First-principles data

hybrid DFT (HSE06) predicts that B on C's site next to P on Si's site in 3C-SiC (F-43m) (3C polytype, charge +1, spin 1/2, about Cs symmetry, nucleus: C with 4 Si at 1.87 to 1.89 Å, 3.15 Å from the atom with the most spin, mean of 2 alike) (remark: probably depends on the cell's size) has an A_iso(¹³C) of 1.97 MHz, an anisotropic ¹³C HFC A_aniso (A∥ = A_iso + 2A_aniso) of 2.65 MHz, a ∫(ρ↑ − ρ↓) dV over the atom's Voronoi cell of 0.021 electrons, a local s-channel spin population (PAW-sphere projection) of 0.001 electrons and a Np↑ − Np↓ in the atom's PAW sphere of 0.013 electrons. DD-PBE0 on HSE06 geometries gives Ni on C's site in C (Fd-3m) (charge +1, spin 1/2, about C2v symmetry, nucleus: C with 4 C at 1.53 to 1.55 Å, 3.84 Å from the atom with the most spin, mean of 4 alike) an A_iso(¹³C) of 11.7 MHz, an anisotropic ¹³C HFC A_aniso (A∥ = A_iso + 2A_aniso) of 2.19 MHz and a ∫(ρ↑ − ρ↓) dV over the atom's Voronoi cell of 0.015 electrons.